tetragonal Mo2N was studied in revPBE+D3, where its bulk modulus equals 325 GPa. Measurements on Mo2N (phase not stated) find a bulk modulus of 301 GPa.
Within RPBE, orthorhombic EuMnO3 is found to have an energy of formation of -2.22 eV per atom.